We ran ωB97X-D3(BJ) on the gas-phase ligand exchange Cu(P(CH3)3)(acac) + AlCl3 → Cu(P(CH3)3)Cl + Al(acac)Cl2 (acac: acetylacetonate) and found that its change in entropy from reactants to products at 298 K and 1 bar is -21.3 J/(mol K) and its zero-point energy correction to the reaction enthalpy is 4.5 kJ/mol. We ran DLPNO-CCSD(T)/CBS//B3LYP-D4 plus ωB97M-V/SMD solvation on Si–Si hydrolysis of SiH2F-SiH3 (silicon cluster model, aqueous, NH3-assisted) (3 further explicit waters, etchant at 1 mol/L, associative path) (remark: this method missed its lab check) and found that its Gibbs energy of activation at 25 °C taken as the largest increase from the reactants or any preceding minimum is 54.7 kJ/mol and its lg(k/s⁻¹) per bond from Eyring theory at 25 °C and c(etchant) = 1 mol/L is 3.2. We ran G0W0@ωB97X-D3(BJ)//ωB97X-D3(BJ) on gaseous GaMe2(NEt2) (name: (diethylamido)dimethylgallium) (remark: not checked against measurements) and found that its binding energy of the occupied level numbered 8 from the HOMO, degenerate sets counted once is 13.9 eV, its binding energy of the occupied level numbered 9 from the HOMO, degenerate sets counted once is 13.9 eV, its binding energy of the occupied level numbered 10 from the HOMO, degenerate sets counted once is 14.5 eV, its binding energy of the occupied level numbered 11 from the HOMO, degenerate sets counted once is 15.7 eV, its binding energy of the occupied level numbered 12 from the HOMO, degenerate sets counted once is 16.4 eV and its binding energy of the occupied level numbered 13 from the HOMO, degenerate sets counted once is 18.7 eV. When a complex of a chlorine-on-oxygen substitution and a zirconium-on-aluminum substitution in alpha-Al2O3 (charge 0, spin 1, about C1 symmetry, nucleus: Zr with 5 O at 2.11 to 2.31 Å and 1 Cl at 2.35 Å, part of the defect and with the most spin) is calculated with PBEsol on HSE06 geometries (remark: hardly checked against measurements for such a metal; the ground state is unsure; much of the isotropic part may be the PAW potential's error; the isotropic part is numerically unsure by about 3 MHz; the orbital term is left out, and may be large; the isotropic part lacks core polarization), the ⁹¹Zr isotropic hyperfine coupling constant is 70.2 MHz.